[LDA] Cr3Ni3C2N2 (space group Cm) (remark: doubtful: it includes the strain energy of another functional's geometry): energy of mixing from Cr3CN and Ni3CN in the Cmcm structure = -33.87 meV/atom